Simulation summary

| compound | space group | system | theory | result |
|---|---|---|---|---|
| Mn1 Ni1 S1 Te1 | R3m, rhombohedral | ultrathin sheet, 1 layer | rVV10 | net magnetic moment 0.84 μB/atom |
| Ti6Ir7Al16 | Fm-3m | V substituting for Ti, 1 in 6 | r2SCAN | density of states within about 0.4 eV of the Fermi level 0.413 states/eV per atom |